DFT results

crystal & symmetry & case & theory & remark & minimum Pd–N interatomic distance in charge state +2 [Å] & distance of the Pd atom from the lattice site, charge +2 [Å] & minimum Pd–N interatomic distance in charge state +1 [Å] & distance of the Pd atom from the lattice site, charge +1 [Å] & minimum Pd–N interatomic distance in charge state 0 [Å] & distance of the Pd atom from the lattice site, charge 0 [Å] \\
\hline
Si2CN4 & Aea2 & Pd on C's site & DD-RSH-CAM & this charge state isn't settled & 1.91 & 1.44 & 1.89 & 1.40 & 1.90 & 1.29 \\